Computed values

crystal & space group & system & functional & result \\
\hline
Y2GeSiO7 & Cm & +1% uniaxial strain along [001] & DFT-PBEsol & longest Y bond length in the first coordination shell 2.322 Å; avg. transverse strain εT -0.338 % \\
Sc₄Y₃N₇ & C2/m & -2.4% (001) biaxial strain & DFT-PBE & longest Y bond length in the first coordination shell 2.431 Å; out-of-plane strain normal to (001) 1.343 % \\
InYN₂ & C2/m & -1% strain applied along the [100] axis & DFT-PBEsol & longest Y bond length in the first coordination shell 2.468 Å; avg. transverse strain εT 0.244 % \\
thortveitite-type Y₂Si₂O₇ & - & +0.5% strain applied along the [010] axis & DFT-PBE & longest Y bond length in the first coordination shell 2.332 Å; avg. transverse strain εT -0.161 % \\
NiY₆I₁₀ & P1̄ & +0.75% strain applied along the [001] axis & DFT-PBEsol & longest Y bond length in the first coordination shell 2.640 Å; avg. transverse strain εT -0.112 % \\
AlGa₂YN₄ & Pm & -0.8% (001) biaxial strain & DFT (LDA) & longest Y bond length in the first coordination shell 2.271 Å; out-of-plane strain normal to (001) 0.717 % \\
Ni₅Fe₅Y₂ & Amm2 & +1% (001) biaxial strain & DFT-PBE & longest Y bond length in the first coordination shell 3.239 Å; out-of-plane strain normal to (001) -0.916 % \\
AlScYN₃ & C2/m & at a pressure of 3 GPa & DFT-PBE & longest Y bond length in the first coordination shell 2.496 Å; relative volume change -1.706 % \\